crystal & system & functional & remark & intrinsic-atomic-orbital (IAO) charge of Mo (ground state) [e] \\
\hline
1L MoS$_{2}$ covered by amorphous Al$_{2}$O$_{3}$ & Mo atom (bonded to 5 S at 2.37 to 2.39 Å; 2.4 Å from the defect's centre; 2.9 Å into the monolayer MoS2 from the other interface) at an S vacancy (charge -2; spin moment 2 μB; 1.6 Å into the monolayer MoS2 from the interface) in a stack & HSE06 on HSE06+D3(BJ) geometries & one small model of the interface & 0.33 \\